Within transition-state theory on rev-vdW-DF2//r2SCAN+rVV10, the reaction C4H11O3Si* + H2 → Si(nBu)(OH)3 + H* at a full inhibitor layer of butyltrihydroxysilane (bound by Si(nBu)(OH)3 → SiC4H11O3* + ½ H2; 5.4 per nm²) on bare W(110) (1.48 nm² cell, gas at 10 Pa) (remark: r2SCAN+rVV10 missed its lab check on layers' densities and losses; a higher saddle may lie on the way; may be too slow, as its settled product isn't used) is found to have a log10 of the reverse rate constant in s⁻¹ (250 °C) of 9.9 and a log10 of the reaction probability per collision (250 °C) of -17.1.